When an O atom (of a hydroxyl; neighbours Zn at 1.98 Å (which has 4 O), Zn at 2.07 Å (4 O), Zn at 2.08 Å (4 O); H at 1.003 Å; 1.0 Å from the defect) at interstitial H (charge -1; as a hydroxyl; nearest metals Zn at 2.2 Å, Zn at 2.4 Å, Zn at 2.5 Å, Zn at 2.5 Å and Zn at 2.6 Å) in amorphous In-Zn oxide (In:Zn = 1:2) is calculated with HSE06 on r2SCAN geometries (remark: such values missed their lab check; a learned potential made the glass; it may ionize in a larger cell; metals trap two of the electrons, and in HSE06 such forms are almost never as stable as charge +1; includes a lasting rearrangement of the glass), the ¹⁷O QCC (C_Q) is -3.70 MHz and the η (EFG) is 0.18.
We ran LAK on r2SCAN geometries on an In atom (bonded to 5 O and 1 H; to 5 O without the defect; 2.23 Å from the defect) at interstitial H (charge -1; as H on metal; nearest metals Zn at 1.6 Å, In at 2.2 Å, Zn at 2.6 Å, Ga at 2.7 Å and Ga at 3.1 Å) in non-crystalline In–Ga–Zn oxide with [In]:[Ga]:[Zn] = 1:3:6 (remark: such values missed their lab check, which had only other elements; a learned potential made the glass; usually not the lowest form at this charge; includes a lasting rearrangement of the glass) and found that its ¹¹⁵In C_Q is 173 MHz.
We ran r2SCAN+rVV10 on the reaction Hf-O + HCl → Hf-Cl + H-O of one molecule with one Hf-O bond in amorphous HfAl2O5 (mean over 3 typical bonds) (remark: this method missed its lab check on reaction energies; a learned potential made the glass; the search is unsure in glasses with a metal; many such bonds gave no path; at some sites the attacked bond doesn't fully break) and found that its E(product) − E(empty glass) − E(free molecule) is 1.62 eV.
We ran LAK on r2SCAN geometries on an O atom (bonded to 1 In and 2 Ga; 2.94 Å from the defect) at an O vacancy (charge +2; the missing O was bonded to 3 Ga; nearest metals Ga at 1.4 Å, Ga at 2.2 Å, Ga at 2.4 Å, Ga at 3.4 Å and Ga at 3.5 Å) in amorphous ternary oxide containing indium and gallium in a mole ratio of 1 to 5 (remark: such values missed their lab check; a learned potential made the glass; the structure isn't a minimum in HSE06; includes a lasting rearrangement of the glass) and found that its ¹⁷O QCC (C_Q) is 4.17 MHz.
When SiMe3Cl adsorbed on α-cristobalite SiO2(101) with 4.9 Cl per nm² (molecularly adsorbed at 0.61 per nm²) is calculated with r2SCAN+rVV10, the net atoms-in-molecules (Bader) charge on the adsorbate is 0.01 e and the vacuum energy level shift on adsorption is -0.35 eV.
When Hf/TaC(100) (single adatom, bare surface) is calculated with r2SCAN+rVV10, the shortest distance to an C atom at the transition state of the lowest-barrier hop is 2.08 Å, the z_TS − z_top(clean) for the lowest-barrier hop is 1.95 Å, the Bader partial charge at the lowest-barrier hop's transition state is 0.76 e and the magnitude of the adatom's Hirshfeld magnetic moment (spin only) at the easiest hop's transition state is 0.00 μB.
When N_O-Si_Ge in argutite (germania) (charge 0, spin 1/2, about C2v symmetry, nucleus: Ge with 6 O at 1.88 to 1.93 Å, 4.41 Å from the atom with the most spin) is calculated with DD-PBE0 on HSE06 geometries, the ⁷³Ge quadrupolar coupling constant is 17.6 MHz and the Voronoi spin population of the atom is -0.001 electrons.
When the reaction AlCl3* → AlCl2* + Cl* on Ni(111) is calculated with RPBE//rev-vdW-DF2 (remark: this method puts whole depositions too far uphill), the surface reaction energy ΔE, each adsorbate in its own cell is -0.17 eV.
When W_Hf-v_Hf in HZO [Pc] (polar orthorhombic phase, Hf and Zr in alternate (001) planes, charge -3, spin 1/2, about C1 symmetry, nucleus: Zr with 7 O at 2.03 to 2.26 Å, 3.42 Å from the atom with the most spin) is calculated with DD-PBE0 on HSE06 geometries (remark: hardly checked against measurements for such a metal; the isotropic part is numerically unsure by about 3 MHz; the isotropic part lacks core polarization), the isotropic hyperfine parameter a for zirconium-91 is -7.54 MHz.
We ran r2SCAN+rVV10 on the reaction Sn-O + H2O → Sn-OH + H-O of one molecule with one Sn-O bond in SnO2 in the amorphous state (one site picked for a low-lying product, d(Sn–O) = 1.97 Å, ∠Sn–O–Sn = 142°, attacked Sn bound to 5 O, leaving O to 2 Sn) (remark: this method missed its lab check on reaction energies; a learned potential made the glass; other bonds change too; the search is unsure in glasses with a metal; the attacked bond doesn't fully break) and found that its E(product) − E(empty glass) − E(free molecule) is -1.64 eV.
When Si3H8 on Si-terminated tetragonal MoSi2(112) with 5.6 preadsorbed I atoms per nm² (slab area 1.24 × 10⁻¹⁴ cm² per cell) is calculated with optB88-vdW//rev-vdW-DF2 (remark: the same calculation in rev-vdW-DF2 missed its lab check on clean surfaces; the surface itself rearranges; the search may have missed a lower arrangement of the layer), the E_ad (negative = bound) is -0.59 eV and the weakening of adsorption relative to the clean surface (positive if weaker) is 0.05 eV.
We ran r2SCAN-D4//ωB97X-D3(BJ) on the homogeneous gas reaction SiH(CH3)3 + GeH2 → CH3Si(CH3)2GeH3 (bond insertion) (remark: the same calculation in ωB97M-V missed its lab check on activation energies; a lower saddle may exist) and found that its ΔH‡(298 K) relative to separated reactants on the singlet surface is -59.7 kJ/mol.
When the etch step (*Ge)(*GeH)2Ge• + CH2F2(g) → (*Ge)(*GeH)2GeF + CH2F(g) (the dangling bond taking F from CH2F2) on Ge(110) surface with each topmost Ge atom bonded to one H atom (simulation box with 1.36 nm² in-plane area) is calculated with transition-state theory on rev-vdW-DF2//r2SCAN+rVV10 (remark: r2SCAN+rVV10 missed its lab check on barriers; semilocal DFT tends to lower or remove radicals' barriers), the log10 of the rate of passage through the TS in s⁻¹ per free site from the gas-phase reactant at 1 Torr and 25 °C is -12.0, the log10 of the rate of passage through the TS in s⁻¹ per free site from the gas-phase reactant at 1 Torr and 250 °C is -5.5, the log10 of the rate of passage through the TS in s⁻¹ per free site from the gas-phase reactant at 1 Torr and 600 °C is -1.8, the log10 of the elementary-step rate constant in s⁻¹ from the adsorbed state at T = 25 °C is -4.3 and the log10 of the elementary-step rate constant in s⁻¹ from the adsorbed state at T = 250 °C is 3.0.
When the reaction CH3OH* → CH3* + OH* on Mo(110) precovered with 6.2 I per nm² (1.12 nm² cell) is calculated with rev-vdW-DF2 (remark: this method missed its lab check on clean surfaces' barriers; only an estimate, as no saddle converged), the forward activation barrier from the adsorbed reactant is 1.11 eV, the reverse reaction barrier with respect to separately adsorbed products is 2.32 eV, the apparent activation energy relative to the gas-phase reactant is 0.59 eV and the transition-state energy relative to that on the clean surface, both referenced to the gas phase is 0.41 eV.
We ran rev-vdW-DF2 on the band of the symmetric La-O stretch of OH bonded to Hf and two La (one mode per cell) at the reacting site after the step O-H* + O-HfCl3* → (O)2HfCl2* + HCl (earlier: HfCl4 binds at O-H and loses Cl as HCl) on hydroxylated hexagonal La2O3(0001), with 10.0 OH per nm² (1.2 nm² cell) (remark: not checked against measurements; one of several forms of this termination; the product may have lower forms; less sure, as it couples to atoms that were held) and found that its out-of-plane IR intensity per cell is 1.8 km/mol.
We ran TASK on V_P close to the coherent In0.5Ga0.5P/GaAs(001) heterointerface, In0.5Ga0.5P strained to GaAs (In0.5Ga0.5P side of interface 1, d = 0.7 Å, NN = 3 Ga + 1 In) (remark: one site in one model; not converged with the cell's size; the same calculation in HSE06 missed its lab check) and found that its defect effective U parameter centered on charge state 0 is 0.14 eV and its defect effective U parameter centered on charge state -1 is 0.54 eV.
When a C atom (bonded to N and 3 C; one of 2 alike) of intact adsorbed SiH2(NHtBu)2 on hydroxyl-covered monoclinic ZrO2(-111) with a bridging OH density of 4.5 × 10¹⁴ cm⁻² (areal coverage of 0.75 per square nanometer) is calculated with r2SCAN on r2SCAN+rVV10 geometries (remark: a bond of the surface opens), the Bader charge on C in the ground state is 0.41 e, the Bader charge on core-ionised C, counting the hole's positive charge is -0.70 e, the change in adsorbate Bader electron population from the ground state to the core-hole state (overestimates electron transfer) is 0.14 and the spread of the C 1s initial-state shifts across like atoms (highest minus lowest) is 0.16 eV.
We ran CCSD(T)//ωB97X-D3(BJ) on the reaction of HfCl4 with HBr to form HfBrCl3 and HCl in the gas phase (remark: the same calculation in ωB97M-V missed its lab check on transition metals' reaction enthalpies) and found that its H(products) − H(reactants) at 298 K is -0.5 kJ/mol.
When GaN(10-10), initially unterminated, after 4.1 N/nm² were exchanged for 3 F each (periodic surface cell, 0.99 nm² in area) is calculated with rev-vdW-DF2//r2SCAN+rVV10, the change in the vacuum level from the unmodified surface, with potentials aligned deep in the slab is 2.39 eV.
When a Hf atom (in C2H6HfN; bonded to N, and to 4 O of the surface) of the adsorbed product of the step O-H* + (O)2Hf(NMe2)2* → (O)3Hf(NMe2)* + HNMe2 (earlier: Hf(NMe2)4 binds at O-H and loses NMe2 as HNMe2, then the grafted group loses NMe2 as HNMe2 to another O-H) on hydroxyl-covered monoclinic HfO2(001) with a bridging OH density of 7.6 × 10¹⁴ cm⁻² (areal coverage of 0.95 per square nanometer) is calculated with r2SCAN+rVV10 (remark: the product may have lower forms), the Hf–N bond length is 2.03 Å, the minimum adsorbate–substrate bond length d(Hf–O) is 1.94 Å, the max. Hf-O bond length (adsorbate-substrate) is 2.09 Å and the z coordinate relative to the highest non-hydrogen atom of the slab without adsorbate is 0.9 Å.
When an O atom (bonded to 2 Ga; to 3 Ga without the defect; 2.43 Å from the defect) at an O vacancy (charge 0; the missing O was bonded to 3 Ga; nearest metals Ga at 1.5 Å, Ga at 1.5 Å, Ga at 2.4 Å, Ga at 2.9 Å and Ga at 3.3 Å) in amorphous ternary oxide containing gallium and zinc in a mole ratio of 5 to 1 is calculated with LAK on r2SCAN geometries (remark: such values missed their lab check; a learned potential made the glass; the sign means little, as η is near 1), the ¹⁷O QCC (C_Q) is -4.63 MHz.
When H atom transfer from adsorbed AlHCl2 to the Al-terminated Ni2Al3(10-11) surface, leaving AlCl2* is calculated with harmonic transition-state theory on r2SCAN+rVV10//rev-vdW-DF2 (remark: the same calculation in rev-vdW-DF2 missed its lab check on barriers), the log10 of the rate constant of the forward reaction in s⁻¹ at 200 °C is 7.3, the log10 of the rate constant of the forward reaction in s⁻¹ at 300 °C is 8.3, the log10 of the rate constant of the forward reaction in s⁻¹ at 400 °C is 9.0, the log10 of the backward rate constant in site⁻¹ s⁻¹ at 300 °C and unit coverages is 10.2 and the log10 of the reaction probability per incident gas molecule at 300 °C is 0.0.
We ran r2SCAN ΔSCF on r2SCAN+rVV10 geometries on a surface Si atom (bonded to 3 Ge, and to O of the adsorbate; 3.3 Å below the adsorbate-free surface's top heavy atom) beside reacted RuO4 (split into O2Ru (on Ge and Si), O (on Ge and Si) and O (on Si)) on (100)-oriented Si0.5Ge0.5 in the 2×1 dimer reconstruction with one chemisorbed Cl at every dimer atom (areal coverage of 0.82 per square nanometer) (remark: its lab check passed, but had no case like this; one random arrangement of the alloy; other products may be lower) and found that its Si 2p3/2 core-level binding energy (CLBE, from the surface's pre-adsorption vacuum level, aligned to one measured peak) is 106.32 eV, its Si 2p3/2 CLS relative to the substrate component is 1.01 eV, its initial-state Si 2p3/2 chemical shift referenced to the substrate signal is 0.76 eV and its final-state term of ΔE_B(Si 2p3/2) relative to the substrate peak is 0.25 eV.
We ran transition-state theory on RPBE//r2SCAN+rVV10 on the etch step CH3F(g) → CH3 (on 1 As) + F (on 1 Ga) (CH3F breaking its C-F bond) on bare GaAs(110) (1.35 nm² cell) (remark: not checked against measurements) and found that its log10 of the rate of passage through the TS in s⁻¹ per free site from the gas-phase reactant at 1 Torr and 25 °C is -14.9, its log10 of the rate of passage through the TS in s⁻¹ per free site from the gas-phase reactant at 1 Torr and 250 °C is -7.7 and its log10 of the rate of passage through the TS in s⁻¹ per free site from the gas-phase reactant at 1 Torr and 600 °C is -3.6.
We ran r2SCAN+rVV10 on the reaction C2H5* → H* + C2H4(g) (β-hydride elimination; the group's β H atom goes to a surface As atom that is bonded to its site) at a threefold atom at the trench's edge and the dimer atom that it bears (In-C2H5 and bare As) on otherwise bare β2(2×4)-reconstructed InAs(001) surface (slab model with a 2.96 nm² lateral cell) and found that its zero-point correction to the activation barrier, from the start of the path is -0.18 eV and its zero-point vibrational energy (ZPVE) correction to the reaction energy for forming the separated products is -0.16 eV.
When an ordered monolayer of the carboxylic acid C19H38O2 (R-COOH → RCOO* + H*, R = octadecyl, H* on a surface anion) on clean rutile TiO2(110) (molecules packed at 3.49 per nm², 2 to a cell) is calculated with rev-vdW-DF2 (remark: this kind of calculation missed its lab check; sensitive to the slab's thickness), the monolayer height, measured from the uncoated surface's highest atom to the molecules' highest atom with H omitted is 15.8 Å.
When the Ar_i defect in PZO [Pbam] is calculated with HSE06 (remark: this charge state isn't settled), the distance between Ar and its nearest neighbor O in the +2 charge state is 2.52 Å, the distance between Ar and its nearest neighbor O in the 0 charge state is 2.55 Å and the distance between Ar and its nearest neighbor O in the -2 charge state is 2.50 Å.
When an O atom (bonded to 2 Ga and 1 Zn; 3.49 Å from the defect) at interstitial H (charge -1; as H on metal; nearest metals Zn at 1.5 Å, Zn at 2.0 Å, Zn at 2.7 Å, Zn at 2.8 Å and Zn at 3.0 Å) in amorphous ternary oxide containing gallium and zinc in a mole ratio of 1 to 5 is calculated with r2SCAN (remark: not checked against measurements; a learned potential made the glass; usually not the lowest form at this charge; without the cell's charged background, about 0.2 eV higher per unit of positive charge; with the core hole its sign may differ), the initial-state ΔBE(O 1s) vs. the O mean in the defect-free film is -0.33 eV and the initial-state contribution to the O 1s binding energy shift, referenced to the same atom with no defect present is -0.15 eV.
We ran r2SCAN+rVV10 on the etch step *NH + HI(g) → I (on 1 Al) + *NH-H (HI splitting its H-I bond) on AlN(10-10) surface passivated with one fluorine atom on every top-layer aluminum and one hydrogen atom on every top-layer nitrogen (simulation box with 0.93 nm² in-plane area) and found that its vibrational zero-point correction to ΔE‡ with respect to the pre-reaction adsorption complex is 0.01 eV, its ΔZPE (separated reactants → TS) is 0.04 eV, its ΔE_ZPE of adsorption into the pre-reaction state is 0.03 eV and its zero-point energy correction to the reaction energy relative to the separated reactants is 0.15 eV.
We ran LDA on Mg/Ge co-doped zinc-blende GaN (16.7% Mg and 16.7% Ge, as fractions of cation sites) (σ = 0, single SQS configuration, Ga32Mg8Ge8N48) (remark: not checked against measurements) and found that its energy referenced to the wurtzite polymorph is -1.1 meV per formula unit.
When the Sb_In defect in zinc blende indium phosphide (spin magnetic moments of 0 and 1 μB in charge states +2 and +1, respectively) is calculated with HISS (remark: from an extrapolated curve; such barriers missed their lab check, and real ones can be far lower), the classical barrier for electron capture at charge state +2 (configuration-coordinate diagram) is 0.10 eV.
We ran harmonic transition-state theory on optB88-vdW//rev-vdW-DF2 on breakdown of OCCH2CC(O)O already adsorbed on iridium (100) into CH2CC(O)O* and CO* (remark: the same calculation in rev-vdW-DF2 missed its lab check on barriers) and found that its log10 of the rate constant of the forward reaction in s⁻¹ at 200 °C is 6.3, its log10 of the rate constant of the forward reaction in s⁻¹ at 300 °C is 7.6, its log10 of the rate constant of the forward reaction in s⁻¹ at 400 °C is 8.5 and its log10 of the backward rate constant in site⁻¹ s⁻¹ at 300 °C and unit coverages is -0.6.